crystal  space group  experimental value  method  remark  formation energy [eV/atom]
BaMgCu2P2  P-3m1  -  BEEF-vdW  -  -0.61
SiGe3N4O2  P1  -  LDA  doubtful: it includes the strain energy of another functional's geometry  -1.04
potassium aluminate  P6_3/mmc  KAlO2 (Pbca): formation enthalpy -1141 kJ/mol (298 K)  SCAN+rVV10  -  -2.74
TlNaAg2Se2  P-3m1  -  PBEsol+D3(BJ)  doubtful: it relaxed to a cell whose proportions differ from the given one's by over 8%  -0.35
AlSeF  C2/m  -  HSE06+D3(BJ)  -  -2.01
Ga2Al2AsN3  P3m1  -  r²SCAN  -  -0.82
Nb3VZn2C2  P3m1  -  MS-B86bl  doubtful: it includes the strain energy of another functional's geometry  -0.38
CuCd2GaSe4  I-42m  -  r²SCAN  -  -0.65
ZrV2C2  R-3m  -  GGA-PBEsol  -  -0.57
Ta5NbC3  Cm  -  r²SCAN  -  -0.66
Cs2LiSb  F-43m  -  HSE  -  -0.33
IrZnCuGa  F-43m  -  MS0  -  -0.11
MgSn2HgTe4  P2/m  -  r²SCAN  -  -0.37
Cd2Mg2SeTe3  Pmm2  -  PET-OMat-S (machine-learned potential)  -  -0.73
HfZrInGa  P4mm  -  HSE  doubtful: it includes the strain energy of another functional's geometry  -0.44
SrScCuTe3  Cmcm  -  LDA  -  -1.15